First-principles data

With DFT (r2SCAN), we obtain for an O atom (bonded to 2 Ga and 1 Zn; 3.99 Å from the defect) at interstitial H (charge -1; as H on metal; nearest metals Zn at 1.6 Å, Ga at 1.9 Å, Ga at 2.7 Å, Zn at 2.7 Å and Zn at 3.6 Å) in amorphous mixed oxide of indium, gallium and zinc in the atomic proportions 1:3:2 (remark: such values missed their lab check; a learned potential made the glass; usually not the lowest form at this charge) a ¹⁷O quadrupole coupling constant (C_Q) of 5.64 MHz and a quadrupolar asymmetry parameter η_Q of 0.55.
Calculations on an O atom (bonded to 1 Ga and 3 Zn at 1.85 to 2.11 Å) in a-Ga-Zn-O (cation ratio Ga:Zn = 1:1) (quenched, defect-free, sample ID 6) with r2SCAN with semicore states (remark: such values missed their lab check; a learned potential made the glass) yield a ¹⁷O quadrupole coupling constant (C_Q) of 3.03 MHz.
With r2SCAN with semicore states, we obtain for an O atom (bonded to 2 Ga and 1 Zn at 1.82 to 1.97 Å) in amorphous mixed oxide of indium, gallium and zinc in the atomic proportions 2:1:3 (quenched, defect-free, sample ID 6) (remark: such values missed their lab check; a learned potential made the glass) a ¹⁷O quadrupole coupling constant (C_Q) of 5.31 MHz.
Calculations on an O atom (bonded to 2 Ga and 2 Zn; to 2 Ga and 1 Zn without the defect; 3.61 Å from the defect) at interstitial H (charge -1; as H on metal; nearest metals Zn at 1.7 Å, Ga at 1.7 Å, Ga at 3.2 Å, Ga at 3.3 Å and Ga at 3.4 Å) in a-Ga-Zn-O (cation ratio Ga:Zn = 2:1) with DFT (r2SCAN) (remark: such values missed their lab check; a learned potential made the glass; usually not the lowest form at this charge; includes a lasting rearrangement of the glass) yield a ¹⁷O quadrupole coupling constant (C_Q) of 3.86 MHz and a quadrupolar asymmetry parameter η_Q of 0.46.
With r2SCAN with semicore states, we obtain for an O atom (bonded to 2 In and 2 Ga at 1.88 to 2.21 Å) in amorphous In-Ga oxide (In:Ga = 2:1) (defect-free, quenched sample 3) (remark: such values missed their lab check; a learned potential made the glass) a ¹⁷O quadrupole coupling constant (C_Q) of -2.44 MHz.
With r2SCAN with semicore states, we obtain for an O atom (bonded to 1 In and 2 Ga at 1.82 to 2.14 Å) (the lower in coupling of 2 such) in amorphous In-Ga oxide (In:Ga = 1:5) (defect-free, quenched sample 6) (remark: such values missed their lab check; a learned potential made the glass) a ¹⁷O quadrupole coupling constant (C_Q) of 5.27 MHz.
Calculations on an O atom (bonded to 3 Ga; 2.77 Å from the defect) at interstitial H (charge -1; as a hydroxyl; nearest metals Ga at 2.4 Å, Ga at 2.5 Å, Ga at 2.9 Å, Ga at 3.0 Å and Ga at 3.2 Å) in a-Ga-Zn-O (cation ratio Ga:Zn = 5:1) with LAK on r2SCAN geometries (remark: such values missed their lab check; a learned potential made the glass; metals trap two of the electrons; includes a lasting rearrangement of the glass) yield a ¹⁷O quadrupole coupling constant (C_Q) of 4.66 MHz.
With LAK on r2SCAN geometries, we obtain for an O atom (bonded to 4 In; 2.63 Å from the defect) at an O vacancy holding two H (charge 0; as two H on metals; the missing O was bonded to 3 In and 1 Ga; nearest metals In at 2.1 Å, Ga at 2.2 Å, In at 2.4 Å, In at 2.4 Å and Ga at 3.7 Å) in amorphous mixed oxide of indium, gallium and zinc in the atomic proportions 3:2:1 (remark: such values missed their lab check; a learned potential made the glass; the sign means little, as η is near 1) a ¹⁷O quadrupole coupling constant (C_Q) of 1.69 MHz.
Calculations on an O atom (bonded to 1 Ga and 3 Zn; 2.70 Å from the defect) at an O vacancy holding one H (charge +1; as H on metal; the missing O was bonded to 1 Ga and 3 Zn; nearest metals Ga at 1.7 Å, Zn at 2.0 Å, Zn at 2.1 Å, Zn at 2.6 Å and Zn at 3.4 Å) in amorphous In-Ga-Zn oxide (In:Ga:Zn = 1:3:6) with DFT (r2SCAN) (remark: such values missed their lab check; a learned potential made the glass; the sign means little, as η is near 1) yield a ¹⁷O quadrupole coupling constant (C_Q) of -2.29 MHz and a quadrupolar asymmetry parameter η_Q of 0.99.
With LAK on r2SCAN geometries, we obtain for an O atom (bonded to 4 In; 3.98 Å from the defect) at interstitial H (charge -1; as a hydroxyl; nearest metals In at 2.6 Å, In at 2.7 Å, Ga at 2.7 Å, In at 2.8 Å and In at 3.0 Å) in amorphous mixed oxide of indium, gallium and zinc in the atomic proportions 2:1:2 (remark: such values missed their lab check; a learned potential made the glass; it may ionize in a larger cell; metals trap two of the electrons, and in HSE06 such forms are almost never as stable as charge +1; includes a lasting rearrangement of the glass) a ¹⁷O quadrupole coupling constant (C_Q) of -2.26 MHz.
With HSE06 on r2SCAN geometries, we obtain for an O atom (bonded to 1 In, 1 Ga and 1 Zn; to 2 In, 1 Ga and 1 Zn without the defect; 2.81 Å from the defect) at an O vacancy holding two H (charge 0; as two H on metals; the missing O was bonded to 1 In and 2 Ga; nearest metals Ga at 2.0 Å, In at 2.1 Å, Ga at 2.5 Å, In at 3.0 Å and Ga at 3.4 Å) in amorphous In-Ga-Zn oxide (In:Ga:Zn = 2:3:1) (remark: such values missed their lab check; a learned potential made the glass) a ¹⁷O quadrupole coupling constant (C_Q) of -3.47 MHz.
With DFT (r2SCAN), we obtain for an O atom (bonded to 3 In and 2 Zn; 3.99 Å from the defect) at interstitial H (charge +1; as a hydroxyl; nearest metals Zn at 2.5 Å, In at 2.6 Å, In at 2.6 Å, In at 2.7 Å and In at 3.1 Å) in a-In-Zn-O (cation ratio In:Zn = 1:1) (remark: such values missed their lab check; a learned potential made the glass; includes a lasting rearrangement of the glass) a ¹⁷O quadrupole coupling constant (C_Q) of 1.11 MHz and a quadrupolar asymmetry parameter η_Q of 0.21.
With HSE06 on r2SCAN geometries, we obtain for an O atom (bonded to 2 Ga and 2 Zn; to 1 Ga and 2 Zn without the defect; 2.67 Å from the defect) at interstitial H (charge -1; as a hydroxyl; nearest metals Zn at 2.3 Å, Zn at 2.4 Å, Zn at 2.6 Å, Zn at 2.7 Å and Ga at 3.0 Å) in a-Ga-Zn-O (cation ratio Ga:Zn = 1:2) (remark: such values missed their lab check; a learned potential made the glass; metals trap two of the electrons, and in HSE06 such forms are almost never as stable as charge +1; includes a lasting rearrangement of the glass) a ¹⁷O quadrupole coupling constant (C_Q) of 2.01 MHz.
Calculations on an O atom (bonded to 1 Ga and 2 Zn; to 1 In, 1 Ga and 2 Zn without the defect; 2.76 Å from the defect) at an O vacancy with one H 2.7 Å away (charge -1; as H on metal; the missing O was bonded to 1 Ga and 2 Zn; the metals nearest to the vacant site are Ga at 1.4 Å, Zn at 1.8 Å, Ga at 2.9 Å, Zn at 3.4 Å and Ga at 3.7 Å) in low-density non-crystalline InGaZnO4 (mass density 5.53 g/cm³) with HSE06 on r2SCAN geometries (remark: such values missed their lab check; a learned potential made the glass; metals trap two of the electrons, and in HSE06 such forms are almost never as stable as charge +1) yield a ¹⁷O quadrupole coupling constant (C_Q) of 5.10 MHz.
Calculations on an O atom (bonded to 2 In and 1 Ga at 1.94 to 2.09 Å) in amorphous In-Ga-Zn oxide (In:Ga:Zn = 3:1:1) (defect-free, quenched sample 8) with LAK on r2SCAN geometries (remark: such values missed their lab check; a learned potential made the glass) yield a ¹⁷O quadrupole coupling constant (C_Q) of 3.38 MHz.
Calculations on an O atom (bonded to 1 In and 2 Ga at 1.83 to 2.16 Å) in a-In-Ga-O (cation ratio In:Ga = 1:2) (quenched, defect-free, sample ID 3) with r2SCAN with semicore states (remark: such values missed their lab check; a learned potential made the glass; the sign means little, as η is near 1) yield a ¹⁷O quadrupole coupling constant (C_Q) of 4.48 MHz.
Calculations on an O atom (bonded to 1 In, 1 Ga and 1 Zn; 3.13 Å from the defect) at an O vacancy (charge 0; the missing O was bonded to 1 Ga and 3 Zn; nearest metals Ga at 1.4 Å, Zn at 1.7 Å, Zn at 1.7 Å, Zn at 2.3 Å and Zn at 3.3 Å) in amorphous In-Ga-Zn oxide (In:Ga:Zn = 1:1:2) with DFT (r2SCAN) (remark: such values missed their lab check; a learned potential made the glass) yield a ¹⁷O quadrupole coupling constant (C_Q) of 4.12 MHz and a quadrupolar asymmetry parameter η_Q of 0.16.
Calculations on an O atom (bonded to 4 In at 2.14 to 2.29 Å) in amorphous In-Zn oxide (In:Zn = 5:1) (defect-free, quenched sample 3) with r2SCAN with semicore states (remark: such values missed their lab check; a learned potential made the glass) yield a ¹⁷O quadrupole coupling constant (C_Q) of 1.62 MHz.
Calculations on an O atom (bonded to 3 Ga; 2.80 Å from the defect) at interstitial H (charge -1; as a hydroxyl; nearest metals Ga at 2.3 Å, Ga at 2.5 Å, Ga at 2.5 Å, Ga at 2.6 Å and Ga at 2.7 Å) in amorphous mixed oxide of indium, gallium and zinc in the atomic proportions 1:4:1 with HSE06 on r2SCAN geometries (remark: such values missed their lab check; a learned potential made the glass; it may ionize in a larger cell; metals trap two of the electrons, and in HSE06 such forms are almost never as stable as charge +1) yield a ¹⁷O quadrupole coupling constant (C_Q) of 5.47 MHz.
With LAK on r2SCAN geometries, we obtain for an O atom (bonded to 1 In and 2 Ga; 2.58 Å from the defect) at interstitial H (charge -1; as H on metal; nearest metals In at 1.8 Å, In at 2.1 Å, Ga at 2.7 Å, In at 3.2 Å and Ga at 3.4 Å) in a-In-Ga-O (cation ratio In:Ga = 1:1) (remark: such values missed their lab check; a learned potential made the glass; usually not the lowest form at this charge; includes a lasting rearrangement of the glass) a ¹⁷O quadrupole coupling constant (C_Q) of 3.27 MHz.
With LAK on r2SCAN geometries, we obtain for an O atom (bonded to 1 In, 1 Ga and 1 Zn; to 1 In, 2 Ga and 1 Zn without the defect; 2.79 Å from the defect) at interstitial H (charge -1; as a hydroxyl; nearest metals Ga at 2.4 Å, Ga at 2.6 Å, Ga at 2.6 Å, Zn at 2.7 Å and Zn at 2.8 Å) in amorphous In-Ga-Zn oxide (In:Ga:Zn = 1:1:4) (remark: such values missed their lab check; a learned potential made the glass; it may ionize in a larger cell; metals trap two of the electrons, and in HSE06 such forms are almost never as stable as charge +1; includes a lasting rearrangement of the glass; the sign means little, as η is near 1) a ¹⁷O quadrupole coupling constant (C_Q) of 3.77 MHz.
With HSE06 on r2SCAN geometries, we obtain for an O atom (bonded to 2 Ga and 2 Zn; to 2 Ga and 1 Zn without the defect; 3.09 Å from the defect) at interstitial H (charge -1; as a hydroxyl; nearest metals Ga at 2.3 Å, Zn at 2.6 Å, Zn at 2.7 Å, Ga at 2.7 Å and Ga at 3.4 Å) in a-Ga-Zn-O (cation ratio Ga:Zn = 1:5) (remark: such values missed their lab check; a learned potential made the glass; metals trap two of the electrons, and in HSE06 such forms are almost never as stable as charge +1; the sign means little, as η is near 1) a ¹⁷O quadrupole coupling constant (C_Q) of 4.25 MHz.
With r2SCAN with semicore states, we obtain for an O atom (bonded to 1 In, 1 Ga and 1 Zn at 1.81 to 2.12 Å) in amorphous mixed oxide of indium, gallium and zinc in the atomic proportions 1:2:1 (quenched, defect-free, sample ID 5) (remark: such values missed their lab check; a learned potential made the glass) a ¹⁷O quadrupole coupling constant (C_Q) of 3.98 MHz.
Calculations on an O atom (bonded to 2 In and 2 Zn at 1.93 to 2.23 Å) (the lower in coupling of 2 such) in amorphous In-Zn oxide (In:Zn = 1:2) (defect-free, quenched sample 7) with r2SCAN with semicore states (remark: such values missed their lab check; a learned potential made the glass) yield a ¹⁷O quadrupole coupling constant (C_Q) of -2.80 MHz.